Simulation summary

At the rev-vdW-DF2//r²SCAN+rVV10 level, the reaction [C3H8N]* + Hf(NMe2)4 → NMe2* + [C3H8N]Hf(NMe2)3* (Hf(NMe2)4 = tetrakis(dimethylamido)hafnium) at a full inhibitor layer of trimethylamine (bound by NMe3 → C3H8N* + ½ H2; 3.2 per nm²), less one molecule per cell, on clean Ru(0001) surface (1.57 nm² supercell) (remark: not checked against measurements; from a constrained structure, not a true saddle) shows a transition-state energy relative to the separated reactants of 0.27 eV and an activation barrier relative to the adsorbed state of 1.13 eV.

According to r²SCAN+rVV10, the reaction [C5H9O2]* + HfCl4 → Cl* + [C5H9O2]HfCl3 at a full inhibitor layer of pivalic acid (bound by tBuCOOH + OH* → C5H9O2* + H2O; 2.8 per nm²), less one molecule per cell, on amorphous SiO2 with 4.1 OH per nm² (1.45 nm² cell) (remark: not checked against measurements; one patch of a glass that a learned potential made; the slab has a lower form) has a transition-state energy relative to the separated reactants of 0.36 eV, an activation barrier relative to the adsorbed state of 1.55 eV, a reaction energy from the separated reactants to the adsorbed products of -0.48 eV and an overall reaction energy, separated reactants to separated products of 0.19 eV.

At the ωB97M-V//r²SCAN+rVV10 level, the reaction [C5H9O2]* + Hf(NMe2)4 → NMe2* + [C5H9O2]Hf(NMe2)3* (Hf(NMe2)4 = tetrakis(dimethylamido)hafnium) at a full inhibitor layer of pivalic acid (bound by tBuCOOH + OH* → C5H9O2* + H2O; 3.3 per nm²) on amorphous HfO2 surface with an OH density of 6.7 nm⁻² (1.19 nm² supercell) (remark: not checked against measurements; a higher saddle may lie on the way; an unconfirmed saddle; one patch of a glass that a learned potential made) shows a transition-state energy relative to the separated reactants of 0.95 eV and an activation barrier relative to the adsorbed state of 1.67 eV.

At the optB88-vdW//r²SCAN+rVV10 level, the reaction [S]* + HfCp(NMe2)3 → NMe2* + [S]Hf(C5H5)(NMe2)2* (HfCp(NMe2)3 = (cyclopentadienyl)tris(dimethylamido)hafnium) at a full inhibitor layer of butanethiol (bound by BuSH → C4H9* + S* + ½ H2; 2.7 per nm²) on clean W(110) surface (1.48 nm² supercell) (remark: not checked against measurements; from a constrained structure, not a true saddle) shows a transition-state energy relative to the separated reactants of 0.81 eV and an activation barrier relative to the adsorbed state of 1.95 eV.

According to rev-vdW-DF2//r²SCAN+rVV10, the reaction [C4H7O2]* + MoO2Cl2 → Cl* + [C4H7O2]MoO2Cl at a full inhibitor layer of butanoic acid (bound by nPrCOOH + NH2* → C4H7O2* + NH3; 4.3 per nm²), less one molecule per cell, on NH2/NH-terminated amorphous Si3N4 (4.3 NH2/nm², 4.3 NH/nm²) (1.16 nm² supercell) (remark: not checked against measurements; an unconfirmed saddle; its edge-sharing tetrahedra may be unusually reactive; one patch of a glass that a learned potential made; the slab has a lower form) has a transition-state energy relative to the separated reactants of 0.94 eV and an activation barrier relative to the adsorbed state of 1.60 eV.

At the HSE06-D3(BJ)//r²SCAN+rVV10 level, the reaction O-H* + InMe3 → O-InMe2* + CH4 (InMe3 = trimethylindium) on amorphous Al2O3 with 7.2 OH per nm² (1.11 nm² cell) (remark: r2SCAN+rVV10 missed its lab check on barriers; one patch of a glass that a learned potential made; the slab has a lower form) shows a transition-state energy relative to the separated reactants of -0.83 eV.